Relaxed structures from a DFT study of an O vacancy near the interface of SiO2 on Si0.5Ge0.5(001) strained to Si

They can include metastable forms and reference structures, such as a clean host or a free molecule. Learned potentials proposed many of the starting structures, and made any amorphous part.

A reaction's end (Ge44H8O69Si89), relaxed in r2SCAN:
210
Lattice="10.8886 0 0 0 10.8886 0 0.5626 0.159 30.5215" pbc="T T T"
O 2.849 8.168 0.139
O 8.362 2.677 0.25
Si 4.38 4.15 0.633
Si 1.679 7.09 0.59
Si 3.916 9.332 0.632
Si 1.302 1.25 0.707
Si 9.123 9.114 0.746
Si 7.266 1.552 0.763
Si 9.433 3.791 0.836
Si 7.482 7.362 0.758
Si 2.786 5.403 1.872
Ge 5.604 8.242 1.945
Si 8.295 5.506 1.989
Ge 0.123 8.24 1.962
Si 2.793 10.89 2.006
Ge 5.703 2.806 2.051
Si 8.264 10.832 2.118
Ge 0.088 2.642 2.176
Ge 4.189 6.777 3.31
Ge 4.2 1.399 3.364
Si 1.516 4.094 3.398
Ge 9.693 6.802 3.425
Si 1.471 9.565 3.43
Si 7.004 4.173 3.47
Si 6.863 9.566 3.487
Ge 9.602 1.277 3.562
Si 2.859 8.191 4.744
Si 2.872 2.779 4.793
Ge 5.542 5.448 4.834
Si 8.291 8.204 4.795
Si 8.304 2.78 4.856
Ge 0.152 5.411 4.85
Ge 0.131 10.822 4.931
Ge 5.516 10.912 4.874
Ge 1.533 1.397 6.229
Si 4.179 4.099 6.241
Ge 1.546 6.835 6.213
Ge 6.958 6.839 6.226
Si 4.138 9.526 6.222
Ge 6.946 1.411 6.251
Si 9.646 4.083 6.26
Si 9.598 9.497 6.273
Si 2.848 5.442 7.636
Si 8.285 5.424 7.626
Ge 5.561 8.231 7.636
Si 2.827 10.872 7.635
Si 8.277 10.88 7.641
Ge 0.143 2.76 7.667
Ge 5.571 2.79 7.666
Ge 11.022 8.188 7.651
Ge 4.168 1.376 9.028
Ge 9.63 6.786 9.04
Ge 9.618 1.363 9.064
Si 1.53 4.105 9.052
Si 6.971 4.114 9.071
Ge 4.179 6.827 9.053
Si 1.497 9.551 9.056
Si 6.937 9.568 9.052
Si 2.873 2.778 10.447
Si 8.278 8.191 10.403
Si 8.292 2.761 10.479
Ge 5.573 5.441 10.466
Ge 11.015 5.4 10.459
Si 2.846 8.232 10.457
Ge 5.552 10.912 10.455
Ge 11.013 10.872 10.484
Ge 1.527 6.8 11.842
Si 9.578 9.512 11.816
Ge 1.554 1.397 11.857
Ge 6.899 1.423 11.901
Si 4.211 4.093 11.88
Si 9.652 4.07 11.886
Ge 6.962 6.838 11.866
Si 4.177 9.59 11.862
Si 8.27 5.394 13.246
Ge 10.945 8.146 13.192
Ge 5.572 8.27 13.244
Si 8.213 10.827 13.199
Ge 11.075 2.76 13.293
Si 2.903 5.446 13.259
Si 2.895 10.944 13.303
Ge 5.538 2.815 13.404
Ge 9.592 1.287 14.524
Si 1.474 9.509 14.481
Ge 9.558 6.78 14.648
Si 1.604 4.127 14.682
Ge 4.224 6.883 14.665
Si 6.904 9.576 14.718
Si 6.978 4.173 14.787
Ge 4.159 1.431 14.888
Si 10.969 10.743 15.811
Si 2.763 8.263 15.945
Si 8.333 2.656 16.011
Ge 11.014 5.434 15.987
Si 8.256 8.187 16.047
Ge 5.744 5.744 16.18
Si 3.018 3.06 16.301
Ge 5.637 10.938 16.266
O 1.085 0.888 16.597
Si 10.071 3.643 17.201
Si 1.666 6.671 17.235
Si 9.549 9.629 17.273
H 2.74 5.673 17.361
Si 3.987 9.61 17.392
Si 7.458 1.081 17.537
Si 4.561 4.299 17.524
Si 0.763 2.021 17.708
O 2.245 2.7 17.762
Ge 6.977 7.16 17.798
O 8.522 10.771 17.832
O 5.765 3.278 17.993
H 3.091 10.543 18.135
H 9.733 4.067 18.569
O 10.139 8.878 18.605
O 1.185 7.09 18.745
Si 5.379 8.553 18.899
O 11.145 1.246 19.035
O 7.375 1.753 19.043
O 4.021 4.904 18.952
Si 6.678 3.186 19.327
Si 10.722 7.62 19.443
H 3.569 4.296 19.55
O 7.717 4.422 19.49
O 9.649 6.399 19.512
Si 8.071 6.005 19.67
O 5.994 9.854 19.727
O 4.782 7.565 20.066
Si 10.921 1.268 20.631
O 5.802 3.152 20.669
O 11.12 8.143 20.92
O 9.354 1.232 21.063
O 0.698 2.636 21.147
O 4.662 0.827 21.19
O 7.741 6.37 21.231
Si 5.661 10.443 21.205
O 0.712 10.8 21.224
O 3.281 3.058 21.34
Si 4.73 2.392 21.596
Si 4.579 7.72 21.664
O 1.606 5.002 21.894
Si 10.946 9.452 21.851
O 7.038 10.949 21.866
Si 1.827 3.383 22.012
O 3.053 7.315 22.016
O 9.349 9.696 22.04
Si 8.608 0.246 22.119
O 4.933 9.261 22.052
O 5.539 6.742 22.513
Si 7.032 6.154 22.674
Si 2.336 6.114 22.824
O 5.214 2.596 23.126
O 6.997 4.584 23.097
O 0.754 9.198 23.278
O 1.681 2.797 23.504
O 8.795 0.863 23.593
O 3.474 5.274 23.611
O 1.33 6.724 23.923
O 7.75 6.978 23.869
Si 6.205 3.512 24.027
H 2.08 3.239 24.261
Si 0.667 8.1 24.455
O 7.198 2.537 24.842
O 10.034 7.782 24.814
Si 8.086 1.192 24.996
O 5.337 4.332 25.123
Si 3.929 5.114 25.143
Si 8.593 7.236 25.226
O 7.16 10.813 25.44
O 2.75 4.2 25.794
O 4.061 6.557 25.842
O 1.404 8.665 25.758
O 9.283 1.469 26.045
O 8.728 5.827 26.032
O 7.938 8.372 26.186
O 5.418 8.837 26.213
Si 6.862 9.56 26.433
H 2.859 10.626 26.42
O 0.759 2.686 26.648
Si 4.54 7.663 26.926
Si 2.157 9.453 26.95
Si 2.035 3.569 27.102
Si 10.155 2.249 27.152
O 9.378 3.634 27.507
Si 8.98 5.21 27.509
O 3.242 8.391 27.566
O 3.127 2.635 27.837
O 5.293 4.181 27.915
O 6.901 10.176 27.937
O 5.421 6.86 28.032
O 1.621 4.788 28.067
O 1.081 9.95 28.056
O 5.392 1.476 28.247
O 10.192 6.06 28.203
O 7.611 5.37 28.348
O 10.358 1.197 28.375
Si 4.578 2.845 28.517
Si 6.026 5.469 28.605
Si 6.153 0.251 29.002
Si 0.591 5.545 29.054
Si 11.018 10.772 29.076
O 9.9 9.763 29.689
O 1.417 6.73 29.779
H 7.738 7.298 29.849
O 5.079 10.243 29.823
O 7.242 0.931 29.975
O 4.428 3.146 30.103
O 10.916 4.476 30.117
H 2.432 2.312 30.23
O 5.75 5.398 30.207
O 0.957 0.336 30.384

A reaction's end (Ge44H8O69Si89), relaxed in r2SCAN:
210
Lattice="10.8886 0 0 0 10.8886 0 0.5626 0.159 30.5215" pbc="T T T"
O 2.849 8.163 0.135
O 8.362 2.672 0.251
Si 4.392 4.141 0.642
Si 1.68 7.085 0.591
Si 3.921 9.325 0.63
Si 1.31 1.247 0.713
Si 7.271 1.545 0.77
Si 9.433 3.786 0.839
Si 7.49 7.357 0.763
Si 9.132 9.109 0.752
Si 2.789 5.396 1.871
Ge 5.607 8.236 1.947
Si 8.3 5.502 1.999
Ge 0.129 8.234 1.97
Si 2.8 10.884 2.011
Ge 5.712 2.8 2.063
Si 8.268 10.826 2.123
Ge 0.086 2.635 2.179
Ge 4.189 6.772 3.311
Ge 4.203 1.395 3.372
Si 1.516 4.088 3.398
Ge 9.697 6.799 3.435
Si 1.476 9.561 3.437
Si 7.008 4.17 3.482
Si 6.864 9.562 3.49
Ge 9.602 1.274 3.569
Si 2.872 2.777 4.799
Ge 5.54 5.446 4.84
Si 2.861 8.185 4.75
Si 8.291 8.202 4.802
Si 8.306 2.776 4.867
Ge 0.157 5.405 4.858
Ge 0.131 10.819 4.937
Ge 5.519 10.907 4.881
Ge 1.532 1.396 6.234
Si 4.174 4.101 6.249
Ge 1.552 6.829 6.223
Ge 6.957 6.838 6.232
Si 4.139 9.522 6.228
Ge 6.946 1.407 6.261
Si 9.649 4.08 6.268
Si 9.595 9.498 6.282
Si 8.284 5.423 7.629
Ge 5.561 8.229 7.645
Si 2.825 10.869 7.637
Ge 0.144 2.757 7.677
Ge 5.566 2.791 7.666
Si 2.849 5.44 7.659
Ge 11.022 8.183 7.651
Si 8.275 10.879 7.658
Ge 4.161 1.379 9.026
Ge 9.628 6.785 9.041
Ge 9.618 1.367 9.08
Si 1.522 4.1 9.072
Si 6.965 4.114 9.07
Ge 4.186 6.831 9.075
Si 1.495 9.545 9.056
Si 6.93 9.566 9.068
Si 8.28 8.185 10.41
Si 2.87 2.768 10.46
Si 8.283 2.772 10.484
Ge 5.585 5.439 10.484
Ge 11 5.401 10.472
Si 2.84 8.237 10.47
Ge 5.536 10.919 10.46
Ge 11.013 10.862 10.488
Ge 1.522 6.796 11.848
Si 9.579 9.504 11.824
Ge 1.551 1.377 11.869
Ge 6.891 1.429 11.897
Si 4.208 4.093 11.885
Si 9.62 4.088 11.907
Ge 6.986 6.83 11.889
Si 4.154 9.613 11.878
Ge 10.943 8.137 13.207
Ge 5.573 8.279 13.206
Si 8.206 10.83 13.186
Ge 11.049 2.751 13.261
Si 2.894 5.438 13.263
Si 8.279 5.412 13.333
Ge 5.543 2.823 13.406
Si 2.87 10.943 13.362
Ge 9.582 1.29 14.509
Si 1.45 9.473 14.538
Si 1.569 4.091 14.647
Ge 4.243 6.897 14.622
Ge 9.613 6.796 14.741
Si 6.895 9.573 14.687
Si 6.941 4.175 14.84
Ge 4.158 1.48 14.908
Si 10.927 10.744 15.823
Si 8.35 2.668 16.007
Si 2.769 8.193 15.971
Ge 11.121 5.425 16.058
Si 8.245 8.233 16.063
Ge 5.659 5.739 16.215
Ge 5.623 10.926 16.22
Si 2.995 3.129 16.298
O 1.077 0.868 16.59
Si 10.091 3.634 17.224
Si 1.977 6.451 17.312
Si 9.499 9.692 17.319
Si 3.979 9.606 17.365
Si 7.388 1.111 17.486
Si 3.999 4.791 17.587
Si 0.782 1.999 17.706
O 2.278 2.639 17.759
Ge 6.959 7.172 17.77
O 8.483 10.848 17.946
H 3.082 10.539 18.107
O 5.186 3.835 18.361
O 10.221 8.838 18.536
H 9.708 4.009 18.598
O 6.955 1.933 18.836
O 1.272 6.936 18.773
Si 5.369 8.555 18.871
O 11.183 1.236 19.051
Si 6.389 3.379 19.309
O 7.6 4.465 19.42
O 3.315 4.913 19.433
O 9.656 6.373 19.441
Si 10.776 7.557 19.372
H 2.521 5.435 19.636
Si 8.064 6.02 19.627
O 5.973 9.838 19.735
H 3.376 4.149 20.047
O 4.754 7.533 20.021
Si 10.915 1.213 20.633
O 5.79 3.19 20.798
O 11.137 8.09 20.862
O 9.333 1.152 21.018
O 4.682 0.805 21.25
O 0.672 2.564 21.232
O 7.793 6.341 21.218
Si 5.654 10.401 21.22
O 0.708 10.743 21.213
O 3.262 2.989 21.427
Si 4.576 7.668 21.628
Si 4.743 2.359 21.683
Si 10.954 9.38 21.817
O 1.612 4.932 21.934
O 7.042 10.868 21.886
O 3.058 7.222 21.984
O 4.905 9.208 22.038
O 9.359 9.629 22.032
Si 8.615 0.179 22.109
Si 1.797 3.307 22.099
O 5.556 6.689 22.45
Si 7.056 6.123 22.648
Si 2.358 6.054 22.853
O 7.015 4.559 23.099
O 5.213 2.56 23.215
O 0.774 9.116 23.237
O 8.817 0.823 23.572
O 1.657 2.757 23.598
O 3.51 5.223 23.626
O 7.74 6.963 23.856
O 1.368 6.676 23.954
Si 6.242 3.498 24.056
H 2.087 3.197 24.342
Si 0.678 8.056 24.447
O 7.257 2.526 24.844
O 10.042 7.729 24.786
Si 8.127 1.168 24.985
O 5.389 4.333 25.154
Si 3.968 5.091 25.165
Si 8.593 7.21 25.21
O 7.19 10.801 25.439
O 1.394 8.653 25.746
O 2.791 4.179 25.82
O 4.084 6.549 25.832
O 9.338 1.44 26.019
O 8.719 5.804 26.021
O 7.958 8.359 26.17
O 5.439 8.828 26.215
Si 6.885 9.549 26.432
H 2.855 10.61 26.4
O 0.78 2.685 26.659
Si 4.556 7.655 26.923
Si 2.156 9.438 26.937
Si 10.175 2.233 27.144
Si 2.057 3.558 27.126
O 9.377 3.609 27.487
Si 8.983 5.187 27.498
O 3.247 8.379 27.547
O 3.138 2.614 27.863
O 5.295 4.17 27.922
O 6.922 10.164 27.936
O 5.429 6.848 28.032
O 1.085 9.935 28.047
O 1.643 4.782 28.083
O 5.411 1.463 28.244
O 10.203 6.037 28.179
O 7.619 5.353 28.344
O 10.368 1.185 28.37
Si 4.595 2.828 28.53
Si 6.035 5.457 28.609
Si 6.168 0.236 29.003
Si 0.594 5.537 29.054
Si 11.032 10.762 29.074
O 9.916 9.758 29.696
O 1.408 6.73 29.78
O 5.089 10.228 29.817
H 7.75 7.288 29.853
O 7.25 0.918 29.981
O 4.456 3.125 30.116
O 10.909 4.472 30.114
O 5.76 5.388 30.21
H 2.443 2.327 30.253
O 0.985 0.333 30.368

A reaction's end (Ge44H8O69Si89), relaxed in r2SCAN:
210
Lattice="10.8886 0 0 0 10.8886 0 0.5626 0.159 30.5215" pbc="T T T"
O 2.866 8.168 0.123
O 8.382 2.675 0.249
Si 4.419 4.143 0.642
Si 1.695 7.093 0.58
Si 3.941 9.328 0.614
Si 1.328 1.26 0.712
Si 9.153 9.11 0.746
Si 7.293 1.546 0.768
Si 9.448 3.793 0.835
Si 7.51 7.359 0.756
Si 2.807 5.399 1.857
Ge 5.626 8.24 1.934
Si 8.318 5.506 1.995
Ge 0.15 8.238 1.965
Si 2.82 10.887 1.998
Ge 5.736 2.802 2.062
Si 8.292 10.827 2.118
Ge 0.107 2.647 2.175
Ge 4.209 6.774 3.297
Ge 4.223 1.396 3.361
Si 1.538 4.096 3.391
Ge 9.718 6.802 3.428
Si 1.498 9.565 3.428
Si 7.03 4.173 3.479
Si 6.883 9.563 3.479
Ge 9.625 1.277 3.559
Si 2.883 8.185 4.738
Si 2.892 2.779 4.786
Ge 5.558 5.448 4.829
Si 8.31 8.204 4.791
Si 8.329 2.776 4.858
Ge 0.178 5.407 4.85
Ge 0.152 10.822 4.928
Ge 5.538 10.907 4.869
Ge 1.554 1.397 6.223
Ge 6.966 1.407 6.247
Si 4.195 4.1 6.236
Ge 1.575 6.829 6.213
Ge 6.977 6.839 6.22
Si 4.16 9.521 6.215
Si 9.671 4.08 6.258
Si 9.613 9.5 6.27
Si 2.872 5.437 7.647
Si 8.304 5.423 7.614
Ge 0.152 8.182 7.635
Ge 5.581 8.228 7.632
Si 2.843 10.866 7.622
Si 8.291 10.88 7.646
Ge 0.166 2.757 7.666
Ge 5.586 2.789 7.651
Ge 4.182 1.374 9.008
Ge 9.651 6.782 9.025
Si 1.511 9.543 9.039
Ge 9.638 1.366 9.065
Si 1.546 4.096 9.06
Si 6.984 4.113 9.052
Ge 4.208 6.829 9.062
Si 6.948 9.564 9.056
Si 2.888 2.753 10.445
Si 8.305 8.184 10.39
Ge 5.549 10.913 10.447
Si 8.306 2.777 10.464
Ge 5.608 5.435 10.47
Ge 11.028 5.402 10.457
Si 2.854 8.231 10.451
Ge 11.026 10.853 10.471
Ge 1.537 6.802 11.843
Si 9.599 9.494 11.815
Ge 1.562 1.361 11.853
Ge 6.92 1.424 11.864
Si 4.223 4.086 11.858
Si 9.65 4.09 11.888
Ge 7.017 6.829 11.867
Si 4.158 9.605 11.86
Ge 11.059 2.734 13.241
Si 2.906 5.425 13.239
Ge 10.964 8.141 13.217
Ge 5.589 8.271 13.171
Si 8.223 10.825 13.162
Si 8.339 5.439 13.314
Ge 5.572 2.816 13.362
Si 2.853 10.906 13.354
Ge 9.608 1.262 14.496
Si 1.572 4.08 14.621
Ge 4.267 6.881 14.583
Si 1.451 9.444 14.598
Si 6.905 9.564 14.649
Ge 4.179 1.446 14.824
Si 7.008 4.16 14.762
Ge 9.658 6.808 14.784
Si 10.911 10.736 15.882
Si 8.387 2.672 15.961
Si 2.791 8.111 15.985
Ge 11.158 5.387 16.095
Ge 5.778 5.745 16.114
Si 8.253 8.276 16.069
Si 3.032 3.077 16.2
Ge 5.603 10.898 16.158
O 1.054 0.871 16.63
Si 10.094 3.616 17.252
Si 4.048 4.837 17.343
Si 3.962 9.599 17.331
Si 7.275 1.204 17.401
Si 1.978 6.408 17.42
Si 9.401 9.791 17.381
Si 0.838 2.029 17.741
O 2.369 2.602 17.675
Ge 6.936 7.214 17.743
H 3.041 10.542 18.027
O 8.374 10.973 17.955
O 6.617 2.125 18.592
H 9.601 3.984 18.59
O 4.812 4.173 18.673
O 1.189 7.173 18.668
O 10.035 8.949 18.653
Si 5.32 8.557 18.864
O 0.416 1.313 19.13
Si 6.16 3.513 19.306
O 1.542 4.522 19.303
H 2.298 3.932 19.414
O 7.433 4.534 19.353
O 9.616 6.39 19.375
Si 10.688 7.629 19.359
Si 8.018 6.05 19.593
O 5.938 9.819 19.741
O 4.707 7.51 19.992
H 1.407 4.934 20.168
Si 10.925 1.186 20.684
O 5.749 3.15 20.817
O 11.074 8.054 20.878
O 9.319 1.074 20.967
O 7.808 6.333 21.201
Si 5.631 10.364 21.239
O 0.701 10.69 21.218
O 4.675 0.773 21.293
O 0.602 2.487 21.441
O 3.208 2.898 21.546
Si 4.548 7.621 21.606
Si 4.708 2.331 21.726
Si 10.943 9.341 21.845
O 7.036 10.801 21.89
O 3.041 7.15 21.977
O 4.874 9.158 22.032
Si 8.605 0.148 22.105
O 1.561 4.863 22.076
O 9.358 9.602 22.103
Si 1.777 3.23 22.241
O 5.556 6.65 22.404
Si 7.06 6.108 22.628
Si 2.371 6.008 22.905
O 7.034 4.546 23.083
O 5.247 2.535 23.241
O 0.804 9.068 23.242
O 8.809 0.857 23.537
O 3.552 5.194 23.648
O 1.663 2.72 23.757
O 7.727 6.956 23.843
O 1.434 6.662 24.033
Si 6.273 3.49 24.06
H 2.132 3.177 24.465
Si 0.694 8.033 24.471
O 10.053 7.68 24.756
O 7.297 2.541 24.866
Si 8.162 1.178 24.973
O 5.439 4.335 25.167
Si 4.017 5.087 25.186
Si 8.595 7.195 25.19
O 7.231 10.807 25.434
O 4.132 6.555 25.83
O 1.356 8.662 25.783
O 2.844 4.185 25.863
O 9.393 1.436 25.989
O 8.709 5.792 26.009
O 7.984 8.358 26.15
O 5.468 8.842 26.22
Si 6.921 9.554 26.424
H 2.869 10.601 26.377
O 0.812 2.7 26.684
Si 4.588 7.663 26.922
Si 2.172 9.441 26.941
Si 10.201 2.232 27.134
Si 2.093 3.561 27.155
O 9.384 3.599 27.471
Si 8.997 5.178 27.483
O 3.269 8.378 27.535
O 3.166 2.604 27.885
O 5.314 4.176 27.928
O 6.964 10.167 27.93
O 5.457 6.857 28.037
O 1.685 4.786 28.113
O 10.23 6.025 28.146
O 1.134 9.955 28.074
O 5.45 1.467 28.237
O 7.644 5.351 28.348
O 10.379 1.182 28.36
Si 4.628 2.826 28.535
Si 6.06 5.462 28.611
Si 6.2 0.234 28.994
Si 0.609 5.546 29.048
Si 11.05 10.771 29.078
O 9.938 9.755 29.689
O 1.407 6.749 29.776
H 7.777 7.288 29.846
O 5.114 10.226 29.8
O 7.275 0.912 29.984
O 4.496 3.116 30.123
O 10.913 4.487 30.108
H 2.466 2.329 30.245
O 5.785 5.392 30.213
O 0.976 0.356 30.385

A reaction's end (Ge44H8O69Si89), relaxed in r2SCAN:
210
Lattice="10.8886 0 0 0 10.8886 0 0.5626 0.159 30.5215" pbc="T T T"
O 2.883 8.139 0.137
O 8.396 2.648 0.255
Si 4.422 4.127 0.635
Si 1.712 7.065 0.593
Si 3.954 9.301 0.627
Si 1.337 1.221 0.71
Si 9.159 9.085 0.746
Si 7.302 1.523 0.768
Si 9.466 3.762 0.843
Si 7.52 7.33 0.759
Si 2.821 5.374 1.871
Ge 5.64 8.209 1.943
Si 8.332 5.477 1.995
Ge 0.158 8.212 1.966
Si 2.828 10.857 2.005
Ge 5.74 2.779 2.054
Si 8.298 10.8 2.12
Ge 0.123 2.611 2.18
Ge 4.225 6.744 3.309
Ge 4.235 1.367 3.361
Si 1.553 4.062 3.397
Ge 9.73 6.772 3.429
Si 1.508 9.532 3.434
Si 7.042 4.141 3.474
Si 6.897 9.533 3.485
Ge 9.638 1.243 3.564
Si 2.895 8.153 4.745
Si 2.907 2.744 4.791
Ge 5.578 5.413 4.833
Si 8.324 8.172 4.796
Si 8.339 2.745 4.858
Ge 0.189 5.376 4.851
Ge 0.164 10.787 4.935
Ge 5.548 10.877 4.872
Ge 1.567 1.363 6.229
Ge 6.978 1.376 6.247
Si 4.217 4.061 6.237
Ge 1.585 6.794 6.216
Ge 6.993 6.805 6.226
Si 4.172 9.489 6.221
Si 9.683 4.047 6.26
Si 9.628 9.463 6.277
Si 2.892 5.398 7.637
Si 8.319 5.388 7.622
Ge 0.166 8.147 7.646
Ge 5.596 8.194 7.636
Si 2.856 10.831 7.63
Si 8.303 10.848 7.643
Ge 0.177 2.724 7.669
Ge 5.601 2.749 7.664
Ge 4.199 1.328 9.024
Ge 9.669 6.741 9.039
Ge 9.647 1.329 9.064
Si 1.578 4.056 9.051
Si 7.003 4.076 9.061
Ge 4.217 6.789 9.056
Si 1.523 9.511 9.051
Si 6.966 9.532 9.056
Ge 11.074 5.363 10.448
Si 8.322 8.159 10.393
Si 2.898 2.708 10.454
Si 8.325 2.738 10.474
Ge 5.615 5.399 10.466
Si 2.87 8.19 10.451
Ge 11.031 10.824 10.479
Ge 5.566 10.863 10.463
Ge 7.012 6.813 11.85
Si 9.614 9.463 11.831
Ge 1.564 1.323 11.871
Ge 6.933 1.383 11.876
Si 4.233 4.048 11.856
Si 9.713 4.041 11.869
Ge 1.553 6.777 11.855
Si 4.173 9.542 11.872
Si 2.928 5.395 13.242
Si 8.401 5.433 13.214
Ge 10.985 8.116 13.241
Ge 5.591 8.219 13.218
Si 8.233 10.786 13.184
Ge 11.083 2.694 13.295
Si 2.838 10.827 13.344
Ge 5.565 2.77 13.363
Ge 9.635 1.181 14.542
Si 7.112 4.132 14.618
Ge 4.295 6.79 14.64
Si 1.611 4.08 14.654
Si 1.477 9.376 14.665
Si 6.918 9.527 14.681
Ge 4.144 1.357 14.791
Ge 9.642 6.778 14.764
Si 8.384 2.669 15.907
Ge 5.983 5.678 16.01
Si 10.944 10.674 15.981
Ge 11.127 5.37 16.087
Si 2.843 8.043 16.055
Si 8.287 8.259 16.107
Si 3.035 2.967 16.192
Ge 5.575 10.87 16.152
O 1.093 0.897 16.602
Si 10.058 3.607 17.234
Si 4.438 4.5 17.179
Si 7.208 1.267 17.339
H 3.463 5.599 17.411
Si 3.973 9.575 17.378
Si 1.524 6.739 17.54
Si 9.322 9.839 17.479
Si 0.809 2.032 17.727
O 2.296 2.716 17.696
O 8.32 0.191 17.838
Ge 6.939 7.168 17.756
H 3.027 10.514 18.042
O 0.508 7.883 18.128
H 9.613 4.021 18.577
O 6.708 2.081 18.66
O 4.989 4.079 18.667
Si 5.343 8.538 18.903
O 1.921 6.085 18.996
O 9.469 9.176 18.99
O 0.362 1.239 19.065
H 2.463 5.299 19.073
Si 6.294 3.458 19.391
O 7.549 4.492 19.44
Si 10.391 7.896 19.394
O 9.564 6.491 19.476
Si 7.995 6.051 19.66
O 5.971 9.821 19.738
O 4.782 7.504 20.061
Si 10.943 1.256 20.648
O 11.113 8.215 20.808
O 5.838 3.137 20.89
O 9.352 1.165 20.995
O 0.662 2.633 21.202
O 7.736 6.347 21.25
Si 5.677 10.393 21.23
O 4.699 0.788 21.279
O 0.751 10.819 21.28
O 3.261 2.939 21.529
Si 4.733 2.337 21.748
Si 4.583 7.665 21.669
O 1.623 4.957 21.933
Si 10.996 9.446 21.859
O 7.079 10.856 21.86
O 3.061 7.262 22.029
Si 8.635 0.225 22.118
Si 1.795 3.339 22.1
O 4.946 9.2 22.059
O 9.416 9.695 22.146
O 5.538 6.681 22.515
Si 7.036 6.113 22.697
Si 2.364 6.059 22.853
O 7.016 4.549 23.142
O 0.854 9.103 23.238
O 5.238 2.519 23.278
O 8.781 0.939 23.554
O 1.541 2.809 23.601
O 3.515 5.223 23.629
O 7.747 6.958 23.883
O 1.378 6.66 23.978
Si 6.242 3.49 24.106
H 2.005 3.212 24.343
Si 0.708 8.051 24.452
O 10.057 7.759 24.763
O 7.251 2.55 24.943
Si 8.131 1.192 25.002
O 5.385 4.349 25.18
Si 3.961 5.1 25.167
Si 8.627 7.215 25.216
O 7.223 10.791 25.427
O 2.792 4.181 25.826
O 4.074 6.557 25.84
O 1.406 8.642 25.765
O 9.358 1.425 26.029
O 8.778 5.809 26.024
O 7.991 8.354 26.187
O 5.469 8.818 26.21
Si 6.914 9.543 26.425
H 2.866 10.612 26.387
O 0.802 2.664 26.671
Si 4.575 7.655 26.922
Si 2.179 9.44 26.938
Si 2.077 3.544 27.128
Si 10.194 2.221 27.151
O 9.403 3.602 27.493
Si 9.013 5.181 27.499
O 3.28 8.396 27.556
O 3.164 2.601 27.858
O 5.322 4.155 27.926
O 6.949 10.16 27.93
O 5.444 6.838 28.03
O 1.666 4.762 28.095
O 1.116 9.94 28.056
O 10.226 6.024 28.202
O 5.433 1.45 28.252
O 7.641 5.35 28.331
O 10.381 1.176 28.383
Si 4.617 2.817 28.529
Si 6.057 5.448 28.602
Si 6.195 0.222 29.001
Si 0.621 5.519 29.063
Si 11.048 10.751 29.078
O 9.937 9.733 29.691
O 1.438 6.712 29.786
H 7.781 7.262 29.849
O 5.123 10.207 29.819
O 7.28 0.898 29.981
O 4.472 3.114 30.116
O 10.946 4.451 30.126
H 2.472 2.284 30.238
O 5.789 5.375 30.207
O 0.985 0.313 30.388
